an adlayer of N(CH3)2 on Al/Ir-terminated IrAl(110), 1.02 nm² cell
functional: rev-vdW-DF2
work function (1.0 per nm²): 4.54 eV
mean Bader charge per adsorbate (1.0 per nm²): -0.59 e
work function (2.0 per nm²): 4.00 eV
mean Bader charge per adsorbate (2.0 per nm²): -0.61 e
work function (2.9 per nm²): 3.70 eV
mean Bader charge per adsorbate (2.9 per nm²): -0.62 e

fifth transition state in the aqueous cleavage of the Si-O bond of Si(OSiH3)3-OH (a cluster model of SiO2) by HF with HCl, 3 further explicit waters, etchant at 1 mol/L, its parts already together, associative path; at this point: Si-O breaks
functional: B3LYP-D4/C-PCM
Si-O distance (bond to the leaving group): 2.221 Å
magnitude of the imaginary frequency: 75 cm-1

alpha-quartz SiO<sub>2</sub> (No. 154), C<sub>Si</sub>–Zr<sub>Si</sub> complex, charge 0, C1 symmetry, local vibrational mode: the 2nd highest of 5, mainly a stretch of O-C, in a phonon gap
functional: PBEsol at r²SCAN's lattice
remark: its lab check passed, but had no case like this; the structure may be metastable in r2SCAN
harmonic wavenumber: 1004 cm-1

hydrogen interstitial defect in amorphous In-Ga-Zn oxide of metal composition In:Ga:Zn = 1:3:2
functional: DD-PBE0
remark: a learned potential made the glass; leaves out levels buried in the valence band
standard deviation over sites of the filled Kohn-Sham level of H (charge -1): 0.20 eV

adlayer of CuCp on Al-terminated θ-CuAl2(001), A = 1.83 nm²
functional: rev-vdW-DF2
remark: lies above a mixture of thinner and denser layers in rev-vdW-DF2
work function (1.1 per nm²): 3.89 eV
mean Bader charge per adsorbate (1.1 per nm²): -1.58 e
work function (2.2 per nm²): 3.72 eV
mean Bader charge per adsorbate (2.2 per nm²): -1.97 e

parallel bilayer of SnSe2 sliding from AbC AbC to AbC BcA stacking, sites labeled bottom to top, uppercase for anions and lowercase for cations
functional: rev-vdW-DF2
remark: not checked against measurements
lattice constant (fixed at the lone layer's): 3.838 Å

free-standing (111) slab of polar orthorhombic (Pca21) HfO<sub>2</sub> with 5 cation layers, polar axis [001], F-substituted surfaces, 2 O per 45 Å² on each face exchanged for 2 F apiece
functional: r²SCAN+rVV10
remark: not checked against measurements; it may have no barrier to the lower form; only metastable
polar displacement in the film's middle as a share of the bulk's (along the bulk's direction): 72 %
polar displacement of the cations relative to the anions in the film's middle (in-plane magnitude): 0.209 Å
polar displacement of the cations relative to the anions in the film's middle (toward the positive face): 0.065 Å

free pair of neutral silicon and tantalum atoms, b = 0 trajectory on the lowest electronic state found, as a function of relative translational energy
functional: scalar-relativistic CCSD(T)
remark: not checked against measurements; lacks spin-orbit coupling, which matters here; less sure, as one determinant describes the pair poorly
distance of closest approach (at 1 eV): 1.777 Å
distance of closest approach (at 3 eV): 1.699 Å
distance of closest approach (at 30 eV): 1.306 Å

HfSiO4 (I41/amd), vacancy of O next to a vacancy of Si, charge -1, spin 1/2, about C1 symmetry, nucleus: Hf with 8 O at 2.05 to 2.27 Å, 2.05 Å from the atom with the most spin
functional: DD-PBE0 on HSE06 geometries
remark: this charge is never the stable one; the isotropic part lacks core polarization
isotropic ¹⁷⁷Hf hyperfine coupling a: -8.85 MHz
axial ¹⁷⁷Hf hyperfine coupling b (A∥ = a + 2b): 2.67 MHz

Si-Si bond oxidation step with HO<sub>2</sub>⁻(aq) for Si(OH)F-Si on a (100)-like edge of a ten-atom cage cluster cut from bulk Si and terminated with H, 1 M etchant, +3 explicit H2O, multi-step oxidation
functional: LC-ωPBE-D3(BJ)/SMD//B3LYP-D4
remark: this method missed its lab check; no saddle was found, so a constrained structure stands in for it
Gibbs energy of the first transition state relative to the separated reactants (Si-O forms, 25 °C): 19.0 kJ/mol

wurtzite GaN with Ca on 8.33% of the cation sites and Ti on 8.33% of the cation sites, (0001) film at -2% biaxial strain, one quasi-random Ga40Ca4Ti4N48 cell
functional: r²SCAN
remark: not checked against measurements
longitudinal sound speed along c at open circuit: 7.77 km/s

splitting of chemisorbed Ru(CH<sub>2</sub>CHCH) into a ruthenium adatom and adsorbed CH<sub>2</sub>CHCH on Ru(0001)
functional: harmonic transition-state theory on optB88-vdW//rev-vdW-DF2
remark: the same calculation in rev-vdW-DF2 missed its lab check on barriers
log10 of the forward rate constant in s⁻¹ (200 °C): 10.0
log10 of the forward rate constant in s⁻¹ (300 °C): 10.6
log10 of the forward rate constant in s⁻¹ (400 °C): 10.9
log10 of the backward rate constant in s⁻¹ (300 °C, per site at unit coverages): 9.7

gas-phase electron-impact dissociative ionization CH<sub>2</sub>Br<sub>2</sub> + e⁻ → Br⁺ + CH<sub>2</sub>Br + 2e⁻
functional: B2GP-PLYP-D3(BJ)//ωB97X-D3(BJ)
remark: this method's mean absolute error is over its lab check's limit
thermochemical threshold energy at 0 K: 14.35 eV

gas-phase ion-pair formation e⁻ + GaMe(SH) → GaMe⁺ + SH⁻ + e⁻
functional: B2GP-PLYP-D3(BJ)//ωB97X-D3(BJ)
remark: not checked against measurements
thermochemical threshold energy at 0 K: 7.63 eV

one H<sub>2</sub>S molecule on freestanding O-doped porous graphene (pore of one missing six-atom ring, 6 substitutional O atoms at the rim)
functional: transition-state theory on HSE06-D3(BJ) on r²SCAN+rVV10 geometries
remark: not checked against measurements; rough, by a factor of ten or more; no tunnelling
log10 of the rate of crossing the barrier through the sheet in s⁻¹ (per opening, from the gas at 1 bar, 25 °C): -12.4
log10 of the rate of crossing the barrier through the sheet in s⁻¹ (per opening, from the gas at 1 bar, 400 °C): -2.5

V_O in a-Ga<sub>2</sub>O<sub>3</sub>, Fermi energy at E<sub>C</sub>, chemical potential set by ½O<sub>2</sub>
functional: DD-PBE0
remark: a learned potential made the glass; not checked against measurements
standard deviation over samples of the lowest formation energy plus long-range migration barrier (charge +2): 0.31 eV

H_O (one H on an O site) in amorphous In-Ga-Zn oxide with In:Ga:Zn = 3:1:2, total charge -1, r(H–Ga) = 1.60 Å, r(H–In) = 2.22 and 2.39 Å, r<sub>min</sub>(H···O) = 2.49 Å
functional: r²SCAN
remark: a learned potential made the glass; this method's wavenumbers just missed their lab check
highest harmonic wavenumber of H: 1716 cm-1
Bader charge of H: -0.49 e

gas-phase dissociation AlCl2(dmae)⁺ → AlCl(dmae) + Cl⁺, dmae: 2-dimethylaminoethoxo
functional: ωB97M-V//ωB97X-D3(BJ)
remark: not checked against measurements
dissociation energy at 0 K: 9.21 eV

CH<sub>2</sub>NC(CH<sub>2</sub>)N* → CH<sub>2</sub>CN* + CH<sub>2</sub>N* on Si-terminated NiSi<sub>2</sub>(111)
functional: RPBE//rev-vdW-DF2
activation barrier from the adsorbed reactant: 0.48 eV

free pair of neutral lithium and cobalt atoms, μ < 0 if Co is δ−, lowest-energy electronic solution found
functional: scalar-relativistic r²SCAN
dipole moment (0.7 Å apart): 2.26 D
dipole moment (0.8 Å apart): 1.92 D
dipole moment (0.9 Å apart): 1.56 D
dipole moment (1 Å apart): -2.36 D
dipole moment (1.1 Å apart): -2.19 D
dipole moment (1.2 Å apart): -2.14 D

TiSi (No. 62), freestanding [001]-oriented nanowire, 0.55 nm in diameter,, 8 atoms/cell, cell formula Ti<sub>4</sub>Si<sub>4</sub>
functional: PBEsol on rescaled r²SCAN geometries
remark: this method missed its lab check on elements' work functions; the density wasn't fully converged
work function: 4.08 eV

gas-phase reaction Hf(CH3O)3Cp + Si(OH)(NH2)3 → Hf(OSi(NH2)3)(CH3O)3 + CpH, second reactant: a molecular model of a silanol on nitride; surface modeled: silicon nitride
functional: transition-state theory with Eckart tunneling on PBE0-D3(BJ)//ωB97X-D3(BJ)
remark: not checked against measurements; another of the model's groups binds in the highest saddle, which may lie too low
log10 of the rate constant in cm³ molecule⁻¹ s⁻¹ (100 °C, high-pressure limit): -18.1
log10 of the rate constant in cm³ molecule⁻¹ s⁻¹ (200 °C, high-pressure limit): -17.9
log10 of the rate constant in cm³ molecule⁻¹ s⁻¹ (300 °C, high-pressure limit): -17.8
log10 of the rate constant in cm³ molecule⁻¹ s⁻¹ (400 °C, high-pressure limit): -17.7

W (No. 229), unsupported (110) film with a thickness of 0.67 nm, made, slab of 3 atomic layers, ordered F adlayer (7 atoms/nm²) on the top surface, 300 K, transport along [1-1-1]
functional: PBEsol + non-self-consistent spin-orbit coupling on rescaled r²SCAN geometries
remark: not checked against measurements
ballistic conductance per width: 8.14 G₀/nm
ballistic conductance per cross-sectional area: 0.942 ×10¹⁵ S/m²
ratio to the bulk's ballistic conductance per area: 1.08
ratio to the bulk's conductivity (at the same constant relaxation time): 0.691
ratio to the clean film's ballistic conductance (along the same crystal direction): 0.689

the Al adatom on Al-terminated L12 Al3Zr(110), ideal cut, lowest-energy termination
functional: RPBE + transition-state theory with r²SCAN vibrations
remark: the same calculation in r2SCAN missed its lab check on pure metals' adatoms
log10 of the defect's own diffusion coefficient in cm²/s at 300 °C (across [001]): -4.8
log10 of the surface mass-transport diffusivity δD in cm³/s at 100 °C (across [001], stoichiometric crystal): -19.6
log10 of the surface mass-transport diffusivity δD in cm³/s at 300 °C (across [001], stoichiometric crystal): -16.0
log10 of the surface mass-transport diffusivity δD in cm³/s at 400 °C (across [001], stoichiometric crystal): -15.0